DFT results

Within SCAN+rVV10, BiGaWO6 (P312) is found to have a harmonic mean of the directional hole effective masses of 0.558 m_0.
Within DFT (PBEsol), monoclinic C4H3OsO4P (Cc) (remark: doubtful) is found to have a harmonic mean of the directional hole effective masses of 8.268 m_0.
orthorhombic Al4CO4 (Cmc21) (+1.5% [001] uniaxial strain, lateral dimensions fixed) was studied in r2SCAN+D4 (remark: doubtful), where its harmonic mean of the directional hole effective masses equals 5.388 m_0.
C22H12S2 (P21) (+4.5% shear strain between [010] and [100]) was studied in PBEsol+D3 (remark: doubtful: the cells may differ in a second way, such as a distortion that only some of them made, so their differences needn't come from the stated change), where its harmonic mean of the directional hole effective masses equals 1.640 m_0.
Within GLLB-SC, KRb3Li4Te4 (I4mm) (-1.5% biaxial strain in the (001) plane, other dimensions held) (remark: doubtful) is found to have a harmonic mean of the directional hole effective masses of 0.894 m_0.
Within optPBE-vdW, orthorhombic KCO2H (Cmcm) ((100) biaxial strain, ε = -2%) (remark: doubtful) is found to have a harmonic mean of the directional hole effective masses of 4.977 m_0.
Within DFT (r2SCAN), rhombohedral ScRbSSe (R3m) is found to have a harmonic mean of the directional hole effective masses of 0.479 m_0, a VRH shear modulus G of 29.88 GPa, an isotropic Young's modulus in the Voigt–Reuss–Hill (VRH) scheme of 74.20 GPa, an elastic constant C11 of 90.07 GPa and an elastic constant C12 of 26.06 GPa.
Within MS0, orthorhombic CaSr2BaS4 (Cmmm) ((001) biaxial strain, ε = -1%) is found to have a harmonic mean of the directional hole effective masses of 0.603 m_0, a total energy per atom referenced to zero strain of 2.016 meV atom⁻¹ and a mean in-plane stress σ∥ (positive = tensile) of -1.077 GPa.
triclinic Li2NaCs2Br5 (P1) (P1-ordered) was studied in DFT (PBEsol), where its harmonic mean of the directional hole effective masses equals 1.347 m_0 and its configurational energy (C2/m ordering taken as zero) equals 20.42 meV atom⁻¹.
Within r2SCAN-L, Tl4HClBr2 (P2/m) (remark: doubtful) is found to have a harmonic mean of the directional hole effective masses of 0.612 m_0.
Within DFT (r2SCAN), CsTlCu2I4 (I222) is found to have a harmonic mean of the directional hole effective masses of 5.311 m_0.
C2H7N3O2 (P-1) (at 3 GPa) was studied in rVV10 (remark: doubtful: two programs disagree under rVV10), where its harmonic mean of the directional hole effective masses equals 2.886 m_0.
rhombohedral ZrAl2PbO6 (R32) was studied in DFT (r2SCAN), where its harmonic mean of the directional hole effective masses equals 1.282 m_0.
orthorhombic Ba2CdPBi (Cmc21) was studied in DFT (PBEsol) (remark: doubtful: the gap is so narrow that the bands may be inverted), where its harmonic mean of the directional hole effective masses equals 0.125 m_0.
monoclinic C2H8CdI2N4Te2 (P21/c) was studied in rVV10, where its harmonic mean of the directional hole effective masses equals 2.127 m_0.
Within DFT-LDA, monoclinic PbIBr2 (C2/m) (remark: doubtful) is found to have a harmonic mean of the directional hole effective masses of 3.238 m_0.